| compound | method | remark | result |
|---|---|---|---|
| Pb(111) on CaWO4(001) (scheelite structure) | r²SCAN+rVV10 | this method failed a lab check: a work of adhesion's change between two substrates | work of separation 0.30 J/m²; min(W_sep, 2γ_metal) 0.30 J/m²; wetting angle 111 ° |
| TiW (100) [bcc (100)] deposited on BeAl2O4 (010) | r²SCAN+rVV10 | this method failed a lab check: work of separation | work of separation 2.08 J/m² |